DFT results

* C₂₀H₂₀N₂NiO₁₀ in No. 2: r2SCAN+rVV10 closest Ni–O contact distance 2.00 Å
* Al₂GaSc in No. 123: DFT (r2SCAN) nearest-neighbour Al–Al distance 2.87 Å, closest Sc–Ga contact distance 2.87 Å
* Pd₃V in No. 194: DFT (r2SCAN) nearest-neighbour Pd–Pd distance 2.70 Å, closest V–Pd contact distance 2.73 Å
* PuTe₃TlZn in No. 63: r2SCAN+rVV10 closest Zn–Te contact distance 2.64 Å, closest Pu–Te contact distance 3.13 Å, closest Tl–Te contact distance 3.47 Å
* MnRu3Al4 in I4/mmm: DFT (r2SCAN) closest Ru–Al contact distance 2.52 Å, closest Mn–Al contact distance 2.64 Å
* Cl₁₅CoHf₆ in No. 229: DFT (r2SCAN) closest Co–Hf contact distance 2.41 Å, closest Hf–Cl contact distance 2.53 Å
* Au₄Hf₃Si₂ in No. 189: DFT (r2SCAN) closest Au–Si contact distance 2.45 Å, nearest-neighbour Au–Au distance 2.76 Å, closest Hf–Au contact distance 2.78 Å
* Ge₄Mn₄Zr₃ in No. 71: DFT (r2SCAN) closest Mn–Ge contact distance 2.46 Å, closest Zr–Ge contact distance 2.88 Å